compound & space group & system & theory & remark & result \\
\hline
adsorbed AlH(N(CH$_3$)$_2$)2 on NiAl(100) with Al termination & - & - & rev-vdW-DF2 & this method missed its lab check on binding energies & free energy of adsorption with harmonic vibrational contributions at 200 °C and 10 Pa -1.87 eV; free energy of adsorption with harmonic vibrational contributions at 300 °C and 10 Pa -1.55 eV; free energy of adsorption with harmonic vibrational contributions at 400 °C and 10 Pa -1.23 eV \\
amorphous multicomponent oxide with In, Ga and Zn cations in a mole ratio of 1:2:1 & - & O atom (bonded to 1 In, 1 Ga and 1 Zn at 1.85 to 2.06 Å), undefected host, quenched structure no. 8 & LAK on r2SCAN geometries & such values missed their lab check; a learned potential made the glass & nuclear quadrupole coupling constant C_Q of ¹⁷O 4.15 MHz \\
NiSi & Pnma & randomly placed Zn atoms on Si sites, 12.0 per 100 lattice sites, or 24% of the Si sites, atoms at rest, averaged over directions & r2SCAN + Kubo-Greenwood on PBEsol geometries & a cell changed shape, which a film might not allow & electrical resistivity in the T → 0 limit 42.0 μΩ cm; ρ$_{res}$/c (c = defect concentration) 3.5 μΩ cm per % of sites \\
cubic Y$_2$O$_3$ & - & Zn incorporated on the Y sublattice (ZnY), at the Y site with 6 O neighbors (average distance 2.28 Å), spin moment 3 μB in the +2 charge state and 2 μB in the +1 charge state, with the +1 charge state in a metastable structure & HSE06 & the same atoms are lower as another defect; the spin is unsure; such energies were too low in their lab check & vertical PL energy, conduction band electron captured by the defect at q = +2 4.08 eV \\
4H-SiC & - & Be incorporated on the Si sublattice (BeSi), 4H polytype, charge -1, spin 1/2, on the hexagonal site of Si, about Cs symmetry, nucleus: Si with 4 C at 1.86 to 1.90 Å, 1.86 Å from the atom with the most spin & DD-PBE0 on HSE06 geometries & the isotropic part lacks core polarization & ²⁹Si isotropic hyperfine coupling constant 22.4 MHz; anisotropic ²⁹Si hyperfine constant b (A∥ = a + 2b) 0.46 MHz \\
aqueous cleavage of the Si-Si bond of SiH$_2$-Si on an edge of a ten-atom silicon cage capped with H, as on a (100) face (a cluster model of silicon), by F⁻ with NH$_4$⁺ & - & 3 additional explicit water molecules, 1 M preassociated etchant, associative pathway & ωB97M-V/SMD//B3LYP-D4 & this method missed its lab check & Gibbs free energy of the product complex relative to the separated reactants at 25 °C -16.5 kJ mol⁻¹ \\
the reaction SiH3N(CH3)2* → SiH2N(CH3)2* + H* on Si-terminated CoSi2(111) precovered with 0.7 iPr-dad per nm² & - & 1.49 nm² cell, iPr-dad: 1,4-diisopropyl-1,4-diazabutadiene & harmonic transition-state theory on rev-vdW-DF2 & this method missed its lab check on clean surfaces' barriers; any barrier to entering the layer is left out; the saddle is mainly another motion than the bond's breaking; may be too fast, as any rise to the separated fragments isn't counted & log10 of the reactive sticking coefficient at 300 °C, neglecting site blocking by the layer -2.4 \\
amorphous In-Ga-Zn oxide (In:Ga:Zn = 3:2:1) & - & Ga atom (bonded to 4 O; 3.07 Å from the defect) at an O vacancy (charge +2; the missing O was bonded to 2 In, 1 Ga and 1 Zn; nearest metals In at 2.5 Å, Zn at 2.5 Å, In at 2.6 Å, Ga at 3.1 Å and Ga at 3.1 Å) & r2SCAN & not checked against measurements; a learned potential made the glass; without the cell's charged background, about 0.2 eV higher per unit of positive charge; with the core hole its sign may differ & initial-state chemical shift of the Ga 1s binding energy from its mean in the defect-free film -0.06 eV; initial-state Ga 1s core-level shift (CLS) from the same atom's binding energy in the pristine structure -0.02 eV \\